DFT results

CoAuO2 [P63/mmc], at 600 K by r2SCAN+U -> lattice thermal conductivity along the a axis 36 W/m-K, b-axis lattice thermal conductivity 36 W/m-K, lattice thermal conductivity along the c axis 18 W/m-K